{"formula": "thermal ALD of TiAl on Al-terminated γ-TiAl(110) from Ti(N(CH3)2)2Cl2, then AlH(CH3)2", "case": "doses: 10 Pa for 2 s then 100 Pa for 10 s, with 5 s purges", "xc": "a mean-field microkinetic model on r2SCAN+rVV10//rev-vdW-DF2 (worse than guessing on published processes)", "remark": "this model missed its lab check; growth from the precursor alone may be false; the model has no sink for the precursor's carbon, so any that stays limits growth; some by-products' volatility is assumed; saturation is unsure, as dense layers rebuild the surface; the slab's lower magnetic state isn't used; the cycles deposit an excess of the co-reactant's metal, with solid AlN favoured; the co-reactant alone keeps depositing its own metal", "net per-cycle Ti growth at 400 °C [atoms/nm²]": 0.030}